monoclinic Ge5Sn (space group Cm, monoclinic); SOGGA; volume 24 Å³ per atom
orthorhombic B2MgO4 (space group Cccm, orthorhombic); HSE; calculated smallest direct gap 7.630 eV
SrPtSb (space group P-6m2); GGA-PBEsol; density of states within about 0.2 eV of the Fermi level 0.484 states/eV per atom; mean Fermi velocity 6.175 10⁵ m/s; Drude plasma energy (mean over directions) 4.698 eV; Drude plasma energy (in the basal plane) 5.298 eV; Drude plasma energy (along c) 3.175 eV; resistivity times mean free path, ρλ (mean over directions) 16.02 10⁻¹⁶ Ω m²
MgZn7S7Se (space group P3m1), on the lattice of CdZn7S7Se; rMS-RPBEl; calculated band gap 2.2 eV
monoclinic LaLuO6Y2 (space group Pm, monoclinic), +1% [100] uniaxial strain, lateral dimensions fixed; r2SCAN+rVV10+SOC; energy relative to the unstrained cell 0.753 meV/atom; uniaxial stress, positive in tension 1.722 GPa
tetragonal CoNbTi4 (space group P4/mmm, tetragonal); HSEsol; net moment 0.1 μB per atom
tetragonal Si4SrY (space group I-4m2, tetragonal); GGA-PBEsol; energy of formation -0.5 eV per atom
orthorhombic AuCuRhZn (space group Pmmm, orthorhombic); GGA-PBEsol; lowest optical phonon at the zone centre (negative if imaginary) 108.6 cm⁻¹; electron-phonon coupling constant λ 0.237; electrons' mean free path at 300 K 13.50 nm
CsPbTlCl6 (space group P312), +1% biaxial strain in the (11-20) plane; HISS; calculated smallest direct gap 3.653 eV
monoclinic N3Nb3SbTa (space group Cm, monoclinic); GGA-PBEsol; lowest optical phonon at the zone centre (negative if imaginary) 83.84 cm⁻¹
Ni2Cu3 (space group C2/m); GGA-PBEsol; longitudinal speed of sound in a polycrystal 5.599 km/s; transverse speed of sound in a polycrystal 2.835 km/s; elastic Debye temperature 427.1 K
monoclinic Ga3In2P4Sb (space group Cm, monoclinic); HSE; calculated smallest direct gap 1.380 eV; hole mass (harmonic mean over directions) 0.182 m_e
tetragonal LaMgY (space group I4mm, tetragonal); GGA-PBEsol (remark: doubtful); resistivity from phonons at 300 K (in the basal plane) 122.7 μΩ cm; resistivity from phonons at 300 K (along c) 233.7 μΩ cm; electron-phonon coupling constant λ 1.101; electrons' mean free path at 300 K 1.262 nm
tetragonal Co3CuNi2 (space group P4/mmm, tetragonal); GGA-PBEsol; lowest optical phonon at the zone centre (negative if imaginary) 110.0 cm⁻¹
akimotoite (MgSiO3) (space group R-3), +4.5% shear strain between [11-20] and [0001]; GGA-PBEsol; calculated smallest direct gap 6.105 eV [experiment: unstrained MgSiO3 (enstatite, Pbca): band gap 8.8 eV (300 K, normal-incidence specular reflectance)]
tetragonal CdGeS4Zn (space group I-4, tetragonal); GGA-PBEsol; energy of formation -0.6 eV per atom
Mn4HgSTe4 (space group R3m); r²SCAN (remark: not the ground state); net moment 2.0 μB per atom
monoclinic Al3As3GaSb (space group Cm, monoclinic); r²SCAN; lowest optical phonon at the zone centre (negative if imaginary) 61.66 cm⁻¹
hexagonal Cu5W (space group P-62m, hexagonal); LDA; volume 12 Å³ per atom
Cs5F4Br (space group C2/m); GGA-PBEsol; bulk modulus 13 GPa
ZrRuTe (space group F-43m), +0.8% uniaxial strain along [111]; PET-OMat-S (machine-learned potential); energy relative to the unstrained cell 0.830 meV/atom; uniaxial stress, positive in tension 1.506 GPa
rhombohedral Cd2Se7Zn5 (space group R3m, rhombohedral); PET-MAD-S 1.6 (machine-learned potential); energy of formation -0.8 eV per atom
MgThN2 (space group Pmmn); HSE; calculated band gap 1.9 eV
monoclinic C2CsO2 (space group C2/m, monoclinic), -1.2% uniaxial deformation along [010]; MS1; volume 20 Å³ per atom